Simulation summary

| Compound | Space group | System | Functional | Surface energy σ [J/m^2] |
|---|---|---|---|---|
| LaBiS<sub>3</sub> (11-20) | P3m1 | 9.2 Å film | DFT (PBE) | 0.2 |
| HfWO<sub>4</sub> (010) | Cmmm | 3.5 Å film | DFT (PBEsol) | 1.2 |